Compound & Space group & Functional & Result \\
\hline
Zr4C2O & C2/m & r2SCAN & unscreened free-carrier plasma energy ħω_p 3.18 eV; minimum unscreened ħω_p over polarizations 2.45 eV; lowest volume plasmon energy E_p 15.77 eV; solar absorptance of an opaque sample 52 %; T_lum (film thickness 10 nm) 34 %; spectral width of the hyperbolic regime 0.00 eV \\
tungsten molybdenum boride WMoB2 & I41md & r2SCAN & unscreened free-carrier plasma energy ħω_p 5.65 eV; minimum unscreened ħω_p over polarizations 4.80 eV; −Re(ε)/Im(ε) at a wavelength of 633 nm 0.11; solar absorptance of an opaque sample 34 %; T_lum (film thickness 10 nm) 15 %; spectral width of the hyperbolic regime 0.00 eV \\
strontium calcium indium oxide SrCa2InO & P4/mmm & r²SCAN+rVV10 & unscreened free-carrier plasma energy ħω_p 3.26 eV; minimum unscreened ħω_p over polarizations 2.00 eV; lowest volume plasmon energy E_p 8.13 eV; solar absorptance of an opaque sample 61 %; T_lum (film thickness 10 nm) 42 %; spectral width of the hyperbolic regime 0.59 eV \\
Mg2AgAu9 intermetallic & P4/mmm & r2SCAN & unscreened free-carrier plasma energy ħω_p 7.65 eV; minimum unscreened ħω_p over polarizations 7.49 eV; −Re(ε)/Im(ε) at a wavelength of 633 nm 2.8; solar absorptance of an opaque sample 20 %; T_lum (film thickness 10 nm) 49 %; spectral width of the hyperbolic regime 0.00 eV \\
Bi3SbAs4 & Pm-3m & r²SCAN+rVV10 & unscreened free-carrier plasma energy ħω_p 2.78 eV; lowest volume plasmon energy E_p 5.70 eV; −Re(ε)/Im(ε) at a wavelength of 633 nm 3.9; solar absorptance of an opaque sample 8 %; T_lum (film thickness 10 nm) 13 %; absorptive part ε_2 of the interband dielectric function averaged from 800 to 2500 nm 220 \\
yttrium copper antimonide YCu2Sb2 & Cmcm & r2SCAN & unscreened free-carrier plasma energy ħω_p 4.27 eV; minimum unscreened ħω_p over polarizations 1.74 eV; lowest volume plasmon energy E_p 15.05 eV; solar absorptance of an opaque sample 43 %; T_lum (film thickness 10 nm) 24 %; spectral width of the hyperbolic regime 0.00 eV \\
Ag2ZnAl intermetallic & Imm2 & r2SCAN & unscreened free-carrier plasma energy ħω_p 7.62 eV; minimum unscreened ħω_p over polarizations 7.30 eV; lowest volume plasmon energy E_p 11.68 eV; −Re(ε)/Im(ε) at a wavelength of 633 nm 0.45; solar absorptance of an opaque sample 29 %; T_lum (film thickness 10 nm) 17 % \\
SrCa4Pd intermetallic & Immm & r2SCAN & unscreened free-carrier plasma energy ħω_p 2.65 eV; minimum unscreened ħω_p over polarizations 2.46 eV; lowest volume plasmon energy E_p 4.48 eV; above-plasmon transparency window width 0.00 eV; −Re(ε)/Im(ε) at a wavelength of 633 nm 1.8; solar absorptance of an opaque sample 28 % \\
gold titanium nitride AuTi3N2 & P63/mmc & r2SCAN & unscreened free-carrier plasma energy ħω_p 4.05 eV; minimum unscreened ħω_p over polarizations 3.83 eV; lowest volume plasmon energy E_p 3.83 eV; above-plasmon transparency window width 0.00 eV; −Re(ε)/Im(ε) at a wavelength of 633 nm 0.18; solar absorptance of an opaque sample 38 % \\
HfZr2NiIr2Ga3 & Amm2 & r2SCAN & unscreened free-carrier plasma energy ħω_p 2.12 eV; minimum unscreened ħω_p over polarizations 0.95 eV; lowest volume plasmon energy E_p 17.22 eV; solar absorptance of an opaque sample 46 %; T_lum (film thickness 10 nm) 22 %; spectral width of the hyperbolic regime 0.00 eV \\
La2Mg4PdAg intermetallic & Amm2 & r2SCAN & unscreened free-carrier plasma energy ħω_p 3.16 eV; minimum unscreened ħω_p over polarizations 2.55 eV; lowest volume plasmon energy E_p 10.66 eV; −Re(ε)/Im(ε) at a wavelength of 633 nm 0.53; solar absorptance of an opaque sample 36 %; T_lum (film thickness 10 nm) 26 % \\
Sr2Sn3 intermetallic & P4/mbm & r2SCAN & unscreened free-carrier plasma energy ħω_p 3.76 eV; minimum unscreened ħω_p over polarizations 3.02 eV; lowest volume plasmon energy E_p 11.35 eV; −Re(ε)/Im(ε) at a wavelength of 633 nm 0.31; solar absorptance of an opaque sample 45 %; T_lum (film thickness 10 nm) 31 % \\
NiAs-type VP & P63/mmc & r2SCAN & unscreened free-carrier plasma energy ħω_p 2.54 eV; lowest volume plasmon energy E_p 21.34 eV; solar absorptance of an opaque sample 47 %; T_lum (film thickness 10 nm) 28 %; absorptive part ε_2 of the interband dielectric function averaged from 800 to 2500 nm 33 \\
ScNi4Ga intermetallic & Cmmm & r2SCAN & unscreened free-carrier plasma energy ħω_p 4.04 eV; minimum unscreened ħω_p over polarizations 3.87 eV; lowest volume plasmon energy E_p 13.81 eV; −Re(ε)/Im(ε) at a wavelength of 633 nm 0.36; solar absorptance of an opaque sample 35 %; T_lum (film thickness 10 nm) 25 % \\
La2Rh3ZnSn4 & P-4m2 & r2SCAN & unscreened free-carrier plasma energy ħω_p 4.00 eV; minimum unscreened ħω_p over polarizations 2.64 eV; lowest volume plasmon energy E_p 13.61 eV; −Re(ε)/Im(ε) at a wavelength of 633 nm 0.27; solar absorptance of an opaque sample 43 %; T_lum (film thickness 10 nm) 36 % \\
titanium tantalum sulfide TiTaS4 & C2/m & r²SCAN+rVV10 & unscreened free-carrier plasma energy ħω_p 3.56 eV; minimum unscreened ħω_p over polarizations 1.28 eV; lowest volume plasmon energy E_p 21.30 eV; interband absorption onset energy 0.58 eV; solar absorptance of an opaque sample 62 %; T_lum (film thickness 10 nm) 46 % \\
La3Ga11 intermetallic & Immm & r2SCAN & unscreened free-carrier plasma energy ħω_p 4.18 eV; minimum unscreened ħω_p over polarizations 4.07 eV; lowest volume plasmon energy E_p 13.51 eV; −Re(ε)/Im(ε) at a wavelength of 633 nm 0.29; solar absorptance of an opaque sample 32 %; T_lum (film thickness 10 nm) 16 % \\
yttrium silver oxide Y2AgO4 & I4/mmm & r2SCAN & unscreened free-carrier plasma energy ħω_p 3.70 eV; minimum unscreened ħω_p over polarizations 0.01 eV; lowest volume plasmon energy E_p 2.03 eV; interband absorption onset energy 4.24 eV; above-plasmon transparency window width 2.21 eV; solar absorptance of an opaque sample 58 % \\
Sr5Pd2Ga intermetallic & I4/mcm & r2SCAN & unscreened free-carrier plasma energy ħω_p 1.97 eV; lowest volume plasmon energy E_p 9.26 eV; −Re(ε)/Im(ε) at a wavelength of 633 nm 0.25; solar absorptance of an opaque sample 44 %; T_lum (film thickness 10 nm) 36 %; spectral width of the hyperbolic regime 0.00 eV \\
Pt2InSn2 intermetallic & P63/mmc & r2SCAN & unscreened free-carrier plasma energy ħω_p 5.70 eV; minimum unscreened ħω_p over polarizations 4.18 eV; lowest volume plasmon energy E_p 14.05 eV; −Re(ε)/Im(ε) at a wavelength of 633 nm 0.10; solar absorptance of an opaque sample 37 %; T_lum (film thickness 10 nm) 26 % \\
Au5Ge2Sb2 & C2/m & r2SCAN & unscreened free-carrier plasma energy ħω_p 4.60 eV; minimum unscreened ħω_p over polarizations 3.42 eV; lowest volume plasmon energy E_p 12.55 eV; −Re(ε)/Im(ε) at a wavelength of 633 nm 0.25; solar absorptance of an opaque sample 35 %; T_lum (film thickness 10 nm) 21 % \\
cerium iron germanide CeFeGe3 & I4mm & r2SCAN & unscreened free-carrier plasma energy ħω_p 2.87 eV; minimum unscreened ħω_p over polarizations 2.76 eV; lowest volume plasmon energy E_p 16.06 eV; solar absorptance of an opaque sample 46 %; T_lum (film thickness 10 nm) 19 %; spectral width of the hyperbolic regime 0.00 eV \\
Sr4In3Ga & Pmm2 & r2SCAN & unscreened free-carrier plasma energy ħω_p 3.39 eV; minimum unscreened ħω_p over polarizations 1.30 eV; lowest volume plasmon energy E_p 10.25 eV; −Re(ε)/Im(ε) at a wavelength of 633 nm 0.30; solar absorptance of an opaque sample 42 %; T_lum (film thickness 10 nm) 32 % \\
strontium iridium tin phosphide SrIr4SnP2 & P4/mmm & r2SCAN & unscreened free-carrier plasma energy ħω_p 3.57 eV; minimum unscreened ħω_p over polarizations 2.65 eV; lowest volume plasmon energy E_p 18.59 eV; solar absorptance of an opaque sample 49 %; T_lum (film thickness 10 nm) 28 %; spectral width of the hyperbolic regime 0.03 eV \\
ThBi2 intermetallic & P4/nmm & r²SCAN+rVV10 & unscreened free-carrier plasma energy ħω_p 4.61 eV; minimum unscreened ħω_p over polarizations 2.98 eV; solar absorptance of an opaque sample 47 %; T_lum (film thickness 10 nm) 22 %; absorptive part ε_2 of the interband dielectric function averaged from 800 to 2500 nm 20 \\
scandium iron cobalt boride ScFeCoB2 & I-4m2 & r2SCAN & unscreened free-carrier plasma energy ħω_p 4.14 eV; minimum unscreened ħω_p over polarizations 3.91 eV; lowest volume plasmon energy E_p 19.67 eV; −Re(ε)/Im(ε) at a wavelength of 633 nm 0.17; solar absorptance of an opaque sample 41 %; T_lum (film thickness 10 nm) 22 % \\
lanthanum zinc gallium silicide La2Zn4GaSi3 & P-4m2 & r2SCAN & unscreened free-carrier plasma energy ħω_p 4.06 eV; minimum unscreened ħω_p over polarizations 2.49 eV; lowest volume plasmon energy E_p 14.10 eV; solar absorptance of an opaque sample 41 %; T_lum (film thickness 10 nm) 18 %; spectral width of the hyperbolic regime 0.00 eV \\
Y6RhAg5 intermetallic & Cmmm & r2SCAN & unscreened free-carrier plasma energy ħω_p 4.26 eV; minimum unscreened ħω_p over polarizations 3.91 eV; lowest volume plasmon energy E_p 11.51 eV; −Re(ε)/Im(ε) at a wavelength of 633 nm 0.49; solar absorptance of an opaque sample 39 %; T_lum (film thickness 10 nm) 51 % \\
vanadium tungsten chromium boride VW3Cr2B4 & Amm2 & r2SCAN & unscreened free-carrier plasma energy ħω_p 4.59 eV; minimum unscreened ħω_p over polarizations 4.04 eV; lowest volume plasmon energy E_p 9.74 eV; solar absorptance of an opaque sample 38 %; T_lum (film thickness 10 nm) 20 %; spectral width of the hyperbolic regime 0.00 eV \\
AgMgIn4Se8 & R3m & r²SCAN+rVV10 & unscreened free-carrier plasma energy ħω_p 1.51 eV; minimum unscreened ħω_p over polarizations 1.45 eV; lowest volume plasmon energy E_p 15.79 eV; solar absorptance of an opaque sample 76 %; T_lum (film thickness 10 nm) 70 %; spectral width of the hyperbolic regime 0.00 eV \\
FeSn2 & I4/mcm & r2SCAN & unscreened free-carrier plasma energy ħω_p 2.77 eV; minimum unscreened ħω_p over polarizations 2.57 eV; lowest volume plasmon energy E_p 15.26 eV; solar absorptance of an opaque sample 37 %; T_lum (film thickness 10 nm) 9 %; spectral width of the hyperbolic regime 0.00 eV \\
SmPtAl intermetallic & Pnma & r2SCAN & unscreened free-carrier plasma energy ħω_p 3.34 eV; minimum unscreened ħω_p over polarizations 2.68 eV; lowest volume plasmon energy E_p 14.82 eV; −Re(ε)/Im(ε) at a wavelength of 633 nm 0.15; solar absorptance of an opaque sample 41 %; T_lum (film thickness 10 nm) 29 % \\